Compound & Space group & System & Method & Remark & Substitution energy [eV] \\
\hline
NiAs-type nickel(II) telluride & - & Cu substitutional on Ni, doped at 1 in 16, biaxially strained by +0.5% in the (0001) plane & PET-OMat-S (machine-learned potential) & - & 0.37 \\
BiSb3Se6 & - & Ti substituting for Sb (site 1 of 3) in a sheet, 1 in 6 & r2SCAN & - & -2.39 \\
Ge2SiC & P-4m2 & Al substituting for Ge, 1 in 16 & PBEsol & - & -0.45 \\
tetragonal barium strontium titanium oxide (Ba$_{2}$SrTi$_{3}$O$_{9}$) & P4mm, no. 99 & Ga substitutional on Ti (site 2 of 3), substitution level 1/6 & optB86b-vdW & doubtful: it includes the strain energy of another functional's geometry & 5.78 \\
HfTeSe & P3m1 & Cl substituting for Se, 1 in 9 & LDA & doubtful: it includes the strain energy of another functional's geometry & -0.78 \\
cubic platinum bismuth sulfide (Pt$_{3}$Bi$_{2}$S$_{2}$) & I2$_{1}$3, no. 199 & Br substitutional on S, substitution level 1/8 & TPSS & doubtful: it includes the strain energy of another functional's geometry & 1.02 \\
monoclinic titanium tin selenide (TiSnSe$_{4}$) & P2/m, no. 10 & As substitutional on Se (next to 1 Sn and 2 Ti), substitution level 1/16 & PBE+D3(BJ) & - & 1.08 \\
InGaTe2 & I4/mcm & Zn substituting for Ga, 1 in 8 & PET-OMat-S (machine-learned potential) & - & 0.21 \\
rhombohedral cobalt nickel silicide (CoNiSi$_{4}$) & R$\bar{3}$m, no. 166 & Cu substitutional on Ni, substitution level 1/4 & MACE-MPA-0 (machine-learned potential) & - & 2.04 \\
In2GaAlO6 & R3 & Hg substituting for Ga, 1 in 4 & PBE+D3(BJ) & doubtful: it includes the strain energy of another functional's geometry & 5.82 \\
trigonal Pt$_{2}$Si (diplatinum silicide) & P31m, no. 157 & Ag substitutional on Pt (11-fold site), substitution level 1/18 & PBEsol & - & 0.36 \\
coesite (silica) & C2/c, no. 15 & Al substitutional on Si (site 1 of 2), substitution level 1/8 & MACE-MPA-0 (machine-learned potential) & - & 1.75 \\
tetragonal CuBiOTe & P4/nmm, no. 129 & N substitutional on O, substitution level 1/8 & PBE & - & 2.65 \\
hcp Ru & P63/mmc & Pt substituting for Ru, 1 in 36 & SevenNet-0 (machine-learned potential) & - & 0.05 \\
monoclinic TaMo$_{3}$S$_{6}$Se$_{2}$ & Pm, no. 6 & N substitutional on S (site 2 of 6), substitution level 1/12 & PBE & doubtful: it includes the strain energy of another functional's geometry & 1.11 \\
damiaoite (PtIn$_{2}$) & - & Au substitutional on Pt, substitution level 1/8 & SCAN & doubtful: it includes the strain energy of another functional's geometry & 0.68 \\